First-principles data

HfCl4 adsorbed on Ru(0001)-(2×2)-O with 0.25 ML O in hcp hollows, coverage 0.99 per nm², intact; r2SCAN+rVV10; minimum Cl-Ru distance between adsorbate Cl and surface Ru 2.49 Å; minimum Hf-O distance between adsorbate Hf and surface O 2.01 Å; largest Δr(Hf–Cl) upon adsorption 0.220 Å